DFT results

[Boltzmann equation in the hybrid HSE06] CsPt4O8 [C2/m]: relative coherence contribution to the lattice thermal conductivity at room temperature (BTE, HSE06) = 1.87 %, mean relative phonon linewidth at room temperature (BTE, HSE06) = 0.73 %
[Boltzmann equation in the hybrid HSE06] tetragonal magnesium vanadium fluoride Mg2VF6 [P42/mnm, #136]: relative coherence contribution to the lattice thermal conductivity at room temperature (BTE, HSE06) = 5.02 %, mean relative phonon linewidth at room temperature (BTE, HSE06) = 1.29 %
[Boltzmann equation in the hybrid HSE06] MgCrVO4 [Imma]: relative coherence contribution to the lattice thermal conductivity at room temperature (BTE, HSE06) = 1.65 %, mean relative phonon linewidth at room temperature (BTE, HSE06) = 0.84 %
[Boltzmann equation in the hybrid HSE06] monoclinic strontium iridium oxide Sr3IrO6 [P21/c, #14]: relative coherence contribution to the lattice thermal conductivity at room temperature (BTE, HSE06) = 19.00 %, mean relative phonon linewidth at room temperature (BTE, HSE06) = 3.80 %
[Boltzmann equation in the hybrid HSE06] orthorhombic YBO3 (yttrium borate) [Cmcm, #63]: relative coherence contribution to the lattice thermal conductivity at room temperature (BTE, HSE06) = 5.80 %, highest-to-lowest directional ratio of lattice thermal conductivity κl at room temperature obtained by solving the BTE with HSE06 = 1.56, lattice thermal conductivity along the least conductive direction at room temperature (BTE, HSE06) = 5.91 W m⁻¹ K⁻¹, mean phonon Γ/ω (HSE06, 300 K) = 1.7 %, direction-averaged lattice thermal conductivity κ_lat at room temperature from the HSE06 phonon BTE = 7.25 W m⁻¹ K⁻¹
[Boltzmann equation in the hybrid HSE06] zircon-type scandium vanadate: relative coherence contribution to the lattice thermal conductivity at room temperature (BTE, HSE06) = 21.65 %, highest-to-lowest directional ratio of lattice thermal conductivity κl at room temperature obtained by solving the BTE with HSE06 = 1.02, lattice thermal conductivity along the least conductive direction at room temperature (BTE, HSE06) = 3.50 W m⁻¹ K⁻¹, mean relative phonon linewidth at room temperature (BTE, HSE06) = 4.35 %, direction-averaged lattice thermal conductivity κ_lat at room temperature from the HSE06 phonon BTE = 3.55 W m⁻¹ K⁻¹, HSE06 mean lattice thermal conductivity κ_lat at room temperature including boundary scattering in 20 nm grains = 2.85 W m⁻¹ K⁻¹
[Boltzmann equation in the hybrid HSE06] CuAl3As2Te2 [P-4m2]: relative coherence contribution to the lattice thermal conductivity at room temperature (BTE, HSE06) = 0.39 %, highest-to-lowest directional ratio of lattice thermal conductivity κl at room temperature obtained by solving the BTE with HSE06 = 2.08, lattice thermal conductivity along the least conductive direction at room temperature (BTE, HSE06) = 7.53 W m⁻¹ K⁻¹, mean relative phonon linewidth at room temperature (BTE, HSE06) = 0.59 %, direction-averaged lattice thermal conductivity κ_lat at room temperature from the HSE06 phonon BTE = 12.96 W m⁻¹ K⁻¹, HSE06 mean lattice thermal conductivity κ_lat at room temperature including boundary scattering in 20 nm grains = 3.16 W m⁻¹ K⁻¹
[Boltzmann equation in the hybrid HSE06] pyrochlore thulium stannate: relative coherence contribution to the lattice thermal conductivity at room temperature (BTE, HSE06) = 25.53 %, highest-to-lowest directional ratio of lattice thermal conductivity κl at room temperature obtained by solving the BTE with HSE06 = 1.00, lattice thermal conductivity along the least conductive direction at room temperature (BTE, HSE06) = 2.32 W m⁻¹ K⁻¹, mean phonon Γ/ω (HSE06, 300 K) = 5.2 %, directionally averaged HSE06 κL at room temperature = 2.32 W m⁻¹ K⁻¹